DFT results

Crystal, System, Theory, Remark, Result
elementary step cyclo[C(CH3)(SiH)CHCHCHCH]* → cyclo[C(CH3)(Si)CHCHCHCH]* + H* over Si-terminated PtSi(011) (lattice parameters b < a < c), -, rev-vdW-DF2, not checked against measurements, reaction energy (each species adsorbed separately) -0.28 eV
step in which adsorbed CHCHCCHC and adsorbed O react to give adsorbed CCHCCHC and adsorbed OH on Rh(111), -, optB88-vdW//rev-vdW-DF2, not checked against measurements, reaction energy (each species adsorbed separately) 0.63 eV
reaction Ru(C2H5)Cp(CO)2* + O* → Ru(C2H4)Cp(CO)2* + OH* on Ru(10-15), -, optB88-vdW//rev-vdW-DF2, this method puts whole depositions too far uphill, reaction energy (each species adsorbed separately) -0.91 eV
reaction Hf(N(CH3)2)2(NH)* + H* → Hf(N(CH3)2)(NH)* + HN(CH3)2* on Hf/N-terminated HfN(100), -, optB88-vdW//rev-vdW-DF2, this method puts whole depositions too far uphill; the program warned about an electronic state, reaction energy (each species adsorbed separately) 1.06 eV
C2H4(ads) → 2 CH2(ads) on RuAl(100) with Al termination, -, rev-vdW-DF2, not checked against measurements, reaction energy (each species adsorbed separately) 0.74 eV
reaction Ta((CH3)3CN)(N(CH3)2)(NH2)* → Ta((CH3)3CN)(N(CH3)2)(NH)* + H* on N-terminated ε-TaN(10-11), -, RPBE//rev-vdW-DF2, this method puts whole depositions too far uphill, reaction energy (each species adsorbed separately) -1.17 eV
reaction AlH2(EtCp)* → AlH2* + (EtCp)* on Al/Co-terminated CoAl(110), -, optB88-vdW//rev-vdW-DF2, this method puts whole depositions too far uphill, reaction energy (each species adsorbed separately) 0.07 eV
the reaction CH2C(O)O* → CH2* + CO2* on Co(0001), -, RPBE//rev-vdW-DF2, not checked against measurements, reaction energy (each species adsorbed separately) -0.37 eV
the reaction CH3I* → CH3* + I* on Al-terminated γ-TiAl(110), -, r2SCAN+rVV10//rev-vdW-DF2, not checked against measurements; the slab's lower magnetic state isn't used, reaction energy (each species adsorbed separately) -1.14 eV
W(110) (clean surface), "reaction MoO2Cl2 → MoO2Cl* + Cl* at a full inhibitor layer of 3-hexyne (bound by hexyne → C6H9* + ½ H2; 3.4 per nm²), 1.48 nm² cell", rev-vdW-DF2//r2SCAN+rVV10, not checked against measurements, reaction energy (from the separated reactants to the adsorbed products) -1.43 eV
clean TiN (100) facet, "reaction benzotriazole → C6H4N3* + H* (by N-H scission, with the H going to the surface's N), 1.16 nm² cell", rev-vdW-DF2//r2SCAN+rVV10, not checked against measurements, reaction energy (from the separated reactants to the adsorbed products) -1.34 eV
Langmuir–Hinshelwood step MoBr* + H* → Mo* + HBr* on Si-terminated Mo3Si(110), -, rev-vdW-DF2, this method puts whole depositions too far uphill, reaction energy (each species adsorbed separately) 1.83 eV
"bare NiSi(010) surface, indexed in Pnma with b as the shortest axis", "reaction SiMe3(NMe2) → C5H14NSi* + H* (by C-H scission; SiMe3(NMe2) = (dimethylamino)trimethylsilane), 1.13 nm² cell", optB88-vdW//r2SCAN+rVV10, not checked against measurements; the slab has a lower form, "reaction energy (from the separated reactants to the adsorbed products, with the surface annealed) -0.81 eV"
amorphous TiO2 with 4.1 OH per nm², "reaction O-[C6H11]* + HfCl4 → O-HfCl3* + [C6H11]Cl at a full inhibitor layer of 3-hexyne (bound by hexyne + H* → C6H11*; 2.7 per nm²), less one molecule per cell,, 1.46 nm² cell", HSE06-D3(BJ)//r2SCAN+rVV10, not checked against measurements; one patch of a glass that a learned potential made; the separated products may be too high, reaction energy (from the separated reactants to the separated products) -0.21 eV
the reaction SiH2N(CH3)2* → SiHN(CH3)2* + H* on Si-terminated CoSi2(111), -, r2SCAN+rVV10//rev-vdW-DF2, not checked against measurements, reaction energy (each species adsorbed separately) -0.06 eV
elementary step SiH3OC(CF3)(CHC(CF3)(O))* → SiH3* + hfac* over Cu(111), hfac: hexafluoroacetylacetonate, RPBE//rev-vdW-DF2, not checked against measurements, reaction energy (each species adsorbed separately) -0.61 eV
Mo(NH3)(CO)2(ad) → Mo(NH2)(CO)2(ad) + H(ad) on β-Mo2N(001) (Mo/N-terminated), -, RPBE//rev-vdW-DF2, this method puts whole depositions too far uphill; the surface itself rearranges, reaction energy (each species adsorbed separately) -0.49 eV
amorphous SiO2 with 4.1 OH per 100 Å² of surface, "reaction [CHO2]* + HfCp(NMe2)3 → NMe2* + [CHO2]Hf(C5H5)(NMe2)2 (HfCp(NMe2)3 = (cyclopentadienyl)tris(dimethylamido)hafnium) at a full inhibitor layer of HCOOH (bound by HCOOH + OH* → CHO2* + H2O; 4.1 per nm²), less one molecule per cell,, 1.45 nm² cell", ωB97M-V//r2SCAN+rVV10, not checked against measurements; one patch of a glass that a learned potential made; the separated products may be too high; the slab has a lower form, reaction energy (from the separated reactants to the separated products) -0.90 eV
clean Ge(001)-(2×1), "reaction BH3(g) → BH2* + H* (dissociative adsorption; BH2 goes to the Ge atom and H to the Si atom) at the two atoms of one dimer (bare Ge and bare Si), 2.56 nm² cell", rev-vdW-DF2//r2SCAN+rVV10, not checked against measurements; other bonds change too, reaction energy (from the separated reactants to the product) -1.67 eV
surface reaction CH2CH_ads → CH2_ads + CH_ads at the Co/Si-terminated (100) surface of CoSi, -, r2SCAN+rVV10//rev-vdW-DF2, not checked against measurements; the slab's lower magnetic state isn't used, reaction energy (each species adsorbed separately) 0.61 eV
"H loss from cyclo[C(CH2CH3)CH2CH2CH2CH2CH2]* to the surface, giving cyclo[C(CH2CH3)CH2CH2CH2CH2CH]* + H*, on Mo(110)", -, RPBE//rev-vdW-DF2, not checked against measurements, reaction energy (each species adsorbed separately) -0.54 eV
otherwise clean GaN(10-10) surface, "reaction Cl* + H* → HCl(g) (recombinative desorption) at two bonded surface atoms (Ga-Cl and N-H), 1.32 nm² cell", HSE06-D3(BJ)//r2SCAN+rVV10, not checked against measurements, reaction energy (to the separated products) 3.26 eV
"amorphous Si3N4 with F and NH surface densities of 4.3 and 4.3 nm⁻², respectively", "etch step (*N)2SiF2 + HF(g) + H2O(g) → (*N)SiF3 + *NH + H2O(g) (HF breaking the Si-N back bond, with H2O as the proton's relay; once the site has reacted with 1 HF), at the Si that starts bonded to F at 1.58, F at 1.58, N at 1.72 and N at 1.74 Å, whose 1.72 Å bond breaks, 1.16 nm² cell", rev-vdW-DF2//r2SCAN+rVV10, "not checked against measurements; its edge-sharing tetrahedra may be unusually reactive; one patch of a glass that a learned potential made; one site of one small amorphous model; the surface is metastable, as it has a lower form", "reaction energy (from the separated reactants to the separated products) -0.90 eV; reaction energy (from the separated reactants to the adsorbed products, before desorption) -1.36 eV"
amorphous Ta2O5 with 4.7 OH per 100 Å² of surface, "reaction [C2H5O]* + Ru(tmm)(CO)3 → [C2H5O]Ru(tmm)(CO)2* + CO (Ru(tmm)(CO)3 = tricarbonyl(trimethylenemethane)ruthenium) at a full inhibitor layer of ethanol (bound by EtOH + OH* → C2H5O* + H2O; 4.7 per nm²), 1.27 nm² cell", optB88-vdW//r2SCAN+rVV10, not checked against measurements; one patch of a glass that a learned potential made; the slab has a lower form, reaction energy (from the separated reactants to the separated products) 1.42 eV